* Bi12Se19 [P21/m]: r2SCAN+rVV10 mean atomic volume 29.6 Å³ per atom
* Na2MgSbBr [P4/nmm]: optB86b-vdW calculated E_gap 1.14 eV
* Ti7C6 [P-1]: r²SCAN mean atomic volume 11.0 Å³ per atom
* Ra2GeO4 [Pbam]: r²SCAN ρ_calc 7.66 g/cm³, energy above the convex hull of competing phases 28 meV atom⁻¹, cohesive energy 5.19 eV atom⁻¹